First-principles data

r²SCAN+rVV10 predicts that the band of the Si-O stretch of O bonded to Hf and Si (mixed with the Hf-O stretch of O bonded to Hf and Si; one mode per cell) at the reacting site after the step O-HfCl3* + H2Se → O-HfCl2(SeH)* + HCl (earlier: HfCl4 binds at O-H and loses Cl as HCl) on OH-terminated α-cristobalite SiO2(101) with 4.9 single Si-OH groups per nm² (computational cell 1.6 nm² in area) (remark: the product may have lower forms) has a mean length of the bonds involved in the stretch of 1.618 Å, a longitudinal interatomic force constant (Cartesian IFC) of the bond of 23.8 eV/Å² and a share of the assigned vibration in the band of 53 %.